When a C atom (in C7H9Ru; bonded to 3 H and C) of the adsorbed product of the step O-H* + Ru(EtCp)(dmpd) → O-Ru(EtCp)* + Hdmpd (dmpd = 2,4-dimethylpentadienyl) on SiO2(101) (α-cristobalite, single SiOH: 4.9 nm⁻²) (adsorbate coverage of 0.61 per nm²) is calculated with r2SCAN on r2SCAN+rVV10 geometries (remark: the product may have lower forms), the ground-state Bader charge of C is 0.00 e, the Bader charge of C with the core hole (hole charge included) is -1.11 e and the gain in QTAIM electron population of the adsorbate due to the core hole (exaggerates the charge transfer) is 0.06. We ran r2SCAN on r2SCAN+rVV10 geometries on a C atom (in C4H10AlO; bonded to 3 H and C; one of 2 alike) of reacted AlMe2(OiPr) (split into C4H10AlO (on Ru) and CH4 (with H from the slab, with no bond to the surface)) on 1 ML H(fcc)/Ru(0001) (adsorbate coverage of 0.99 per nm²) (remark: other products may be lower) and found that its ground-state Bader charge of C is 0.06 e. We ran r2SCAN on r2SCAN+rVV10 geometries on a C atom (bonded to 3 H and C; one of 2 alike) of intact adsorbed tricarbonyl(2,3-dimethylbutadiene)ruthenium on Mo(110) (clean surface) (adsorbate coverage of 0.89 per nm²) (remark: at best metastable, as a reacted form is lower) and found that its ground-state Bader charge of C is 0.00 e.